| Compound | Symmetry | Functional | Magnetocrystalline anisotropy coefficient [MJ/m³] | Magnetocrystalline anisotropy energy [meV per magnetic atom] | net spin magnetization [T] |
|---|---|---|---|---|---|
| RaCrF$_{6}$ | C2/m, No. 12 | r²SCAN with spin–orbit coupling | 0.049 | 0.036 | 0.20 |